Simulation summary

HSE06 run on Ti2Pd, (101) film, about 12 Å thick finished: work function Φ = 3.19 eV
HSE06 run on monoclinic In3Y2LaTe6 (C2/m), Sb_Te (site 2 of 2), 1 in every 18 substituted finished: calculated maximum gap around the Fermi energy = 0.283 eV, calculated electronic gap between occupied and empty levels = 0.000 eV